DFT results

A nearest-neighbor Sc(Hf)–Ti(Hf) pair in ordered Hf0.5Zr0.5O2 (Pc, monoclinic) (polar orthorhombic phase, Hf and Zr in alternate (001) planes, charge 0, spin 1/2, about C1 symmetry, nucleus: Zr with 7 O at 2.03 to 2.26 Å, 3.16 Å from the atom with the most spin) was studied in r²SCAN on HSE06 geometries (remark: a lower, rearranged state exists), where its Voronoi atomic spin population ρ equals -0.004 electrons.
A nearest-neighbor Al(Si)–Al(Si) pair in orthorhombic Si2N2O (Cmc2_1, orthorhombic) (charge 0, spin 1, about C1 symmetry, nucleus: Si with 1 O at 1.61 Å and 3 N at 1.67 to 1.77 Å, 3.38 Å from the atom with the most spin) was studied in r²SCAN on HSE06 geometries, where its Voronoi atomic spin population ρ equals -0.010 electrons.
Within DFT-HSE06, F on O's site next to Ti on Hf's site in HfO2 (Pca21) (charge +2, spin 1/2, on the O site with 3 Hf at a mean 2.10 Å, about C1 symmetry, nucleus: Hf with 7 O at 2.11 to 2.22 Å, 2.16 Å from the atom with the most spin) (remark: the electron may be partly the host's own) is found to have a Voronoi atomic spin population ρ of -0.007 electrons, a p-orbital spin population in the atom's PAW sphere of -0.001 electrons and an atomic d spin population ρd (PAW sphere) of -0.006 electrons.
Within DFT-HSE06, a Co(i) center in zinc-blende Si0.5Ge0.5 (an ordered alloy, charge +1, spin 1, about Td symmetry, nucleus: Co with 4 Si at 2.45 to 2.46 Å and 6 Ge at 2.80 to 2.81 Å, part of the defect and with the most spin) is found to have a Voronoi atomic spin population ρ of 1.849 electrons, a PAW-sphere s spin population of the atom of 0.010 electrons, a p-orbital spin population in the atom's PAW sphere of 0.010 electrons and an atomic d spin population ρd (PAW sphere) of 1.830 electrons.
A Cr(Al) center in alpha-Al2O3 (R-3c, rhombohedral) (charge +1, spin 1, about C1 symmetry, nucleus: Cr with 6 O at 1.84 to 1.96 Å, part of the defect and with the most spin) was studied in PBEsol on HSE06 geometries, where its Voronoi atomic spin population ρ equals 1.876 electrons.
N on O's site next to interstitial Li in alpha-quartz SiO2 (P3221) (charge +1, spin 1/2, about C1 symmetry, nucleus: Si with 3 O at 1.59 to 1.64 Å, 1 N at 1.72 Å and 1 Li at 2.58 Å, 1.72 Å from the atom with the most spin) was studied in r²SCAN on HSE06 geometries, where its Voronoi atomic spin population ρ equals 0.002 electrons.
A substitutional chlorine impurity at the carbon site paired with a substitutional vanadium impurity at the silicon site in 4H-SiC (P6_3mc, hexagonal) (4H polytype, charge 0, spin 1, on the quasi-cubic site of C and the quasi-cubic site of Si, about Cs symmetry, nucleus: Si with 4 C at 1.84 to 1.93 Å, 2.7 Å from the atom with the most spin, mean of 2 alike) was studied in PBEsol on HSE06 geometries, where its Voronoi atomic spin population ρ equals 0.025 electrons.
A nearest-neighbor Mn(Ga)–Sn(Ga) pair in gallium nitride (GaN) (charge 0, spin 5/2, about C1 symmetry, nucleus: Sn with 4 N at 2.00 to 2.05 Å, part of the defect, 3.24 Å from the atom with the most spin) was studied in DD-PBE0 on HSE06 geometries, where its Voronoi atomic spin population ρ equals 0.012 electrons.
A nearest-neighbor Si(Ga)–H(i) pair in gallium arsenide (GaAs) (charge +1, spin 1/2, about C3v symmetry, nucleus: Ga with 4 As at 2.44 to 2.46 Å, 5.88 Å from the atom with the most spin, mean of 3 alike) was studied in DD-PBE0 on HSE06 geometries (remark: this charge is never the stable one), where its Voronoi atomic spin population ρ equals 0.013 electrons.
Within DFT-HSE06, a nearest-neighbor F(O)–V(O) pair in A-La2O3 (charge -1, spin 1, on the O site with 6 La at a mean 2.73 Å and the O site with 4 La at a mean 2.39 Å, about Cs symmetry, nucleus: F with 6 La at 2.67 to 2.95 Å and 3 O at 2.96 to 3.06 Å, part of the defect, 4.91 Å from the atom with the most spin) is found to have a Voronoi atomic spin population ρ of 0.038 electrons, a PAW-sphere s spin population of the atom of 0.001 electrons and a p-orbital spin population in the atom's PAW sphere of 0.004 electrons.
Within DD-PBE0 on HSE06 geometries, a nearest-neighbor Sn(Si)–Ni(i) pair in Si (charge +1, spin 1/2, about Cs symmetry, nucleus: Si with 1 Ni at 2.26 Å and 4 Si at 2.34 to 2.47 Å, 2.26 Å from the atom with the most spin) (remark: sensitive to the k-mesh) is found to have a Voronoi atomic spin population ρ of 0.054 electrons.
Ni on Hf's site in HfSiO4 (I41/amd) (charge -2, spin 1, about C2v symmetry, nucleus: Si with 4 O at 1.61 to 1.64 Å, 3.45 Å from the atom with the most spin, mean of 2 alike) was studied in DD-PBE0 on HSE06 geometries, where its Voronoi atomic spin population ρ equals 0.002 electrons.
Within DFT-HSE06, a nearest-neighbor C(O)–Mg(Zr) pair in baddeleyite (ZrO2) (charge 0, spin 1, on the O site with 3 Zr at a mean 2.09 Å, about C1 symmetry, nucleus: Zr with 6 O at 2.04 to 2.32 Å and 1 C at 2.52 Å, 2.52 Å from the atom with the most spin) is found to have a Voronoi atomic spin population ρ of 0.095 electrons, a PAW-sphere s spin population of the atom of 0.015 electrons, a p-orbital spin population in the atom's PAW sphere of 0.005 electrons, an atomic d spin population ρd (PAW sphere) of 0.052 electrons and a f-projected spin magnetization within the atom's PAW sphere of 0.001 electrons.
A nearest-neighbor B(C)–Be(C) pair in cubic C (Fd-3m, cubic) (charge 0, spin 1/2, about Cs symmetry, nucleus: C with 3 C at 1.50 to 1.52 Å and 1 Be at 1.68 Å, with the most spin) was studied in r²SCAN on HSE06 geometries (remark: probably depends on the cell's size), where its Voronoi atomic spin population ρ equals 0.181 electrons.
A K(Ga) center in beta-Ga2O3 (C2/m, monoclinic) (charge +1, spin 3/2, on the Ga site with 4 O at a mean 1.84 Å, about C1 symmetry, nucleus: K with 6 O at 2.22 to 3.22 Å, part of the defect, 2.22 Å from the atom with the most spin) was studied in DD-PBE0 on HSE06 geometries (remark: a lower, rearranged state exists), where its Voronoi atomic spin population ρ equals 0.049 electrons.
Within DD-PBE0 on HSE06 geometries, a Mg(Ge) center in Ge (at the measured lattice, charge -1, spin 1/2, about Cs symmetry, nucleus: Ge with 4 Ge at 2.42 to 2.45 Å, 2.42 Å from the atom with the most spin) (remark: not fully relaxed; probably depends on the cell's size; sensitive to the k-mesh) is found to have a Voronoi atomic spin population ρ of 0.012 electrons.
A Co(Ti) center in anatase TiO2 (I4_1/amd, tetragonal) (charge 0, spin 1/2, about C2v symmetry, nucleus: Co with 6 O at 1.77 to 1.92 Å, part of the defect and with the most spin) was studied in r²SCAN on HSE06 geometries (remark: a lower, rearranged state exists), where its Voronoi atomic spin population ρ equals 0.795 electrons.
Within DFT-HSE06, Si on N's site next to Ti on Si's site in beta-Si3N4 (P63/m) (charge 0, spin 1/2, on the N site with 3 Si at a mean 1.73 Å, about Cs symmetry, nucleus: Ti with 4 N at 2.15 to 2.52 Å and 1 Si at 2.32 Å, part of the defect and with the most spin) is found to have a Voronoi atomic spin population ρ of 0.871 electrons, a PAW-sphere s spin population of the atom of 0.005 electrons, a p-orbital spin population in the atom's PAW sphere of 0.006 electrons and an atomic d spin population ρd (PAW sphere) of 0.776 electrons.
A nearest-neighbor Ca(Al)–Ca(Al) pair in aluminum nitride (AlN) (charge -1, spin 1/2, about Cs symmetry, nucleus: Al with 4 N at 1.87 to 1.90 Å, 4.5 Å from the atom with the most spin, mean of 2 alike) was studied in DFT-HSE06, where its Voronoi atomic spin population ρ equals 0.004 electrons, its p-orbital spin population in the atom's PAW sphere equals 0.003 electrons and its atomic d spin population ρd (PAW sphere) equals 0.001 electrons.
In on Sn's site next to interstitial H in rutile SnO2 (P42/mnm) (charge +1, spin 1/2, about C1 symmetry, nucleus: Sn with 6 O at 2.00 to 2.17 Å, 2.17 Å from the atom with the most spin) was studied in r²SCAN on HSE06 geometries, where its Voronoi atomic spin population ρ equals -0.007 electrons.
Within DFT-HSE06, a nearest-neighbor Cu(Zn)–S(O) pair in zinc oxide (ZnO) (charge +1, spin 1, about Cs symmetry, nucleus: Cu with 3 O at 1.88 to 1.90 Å and 1 S at 2.24 Å, part of the defect and with the most spin) is found to have a Voronoi atomic spin population ρ of 0.895 electrons, a PAW-sphere s spin population of the atom of -0.007 electrons, a p-orbital spin population in the atom's PAW sphere of 0.017 electrons and an atomic d spin population ρd (PAW sphere) of 0.864 electrons.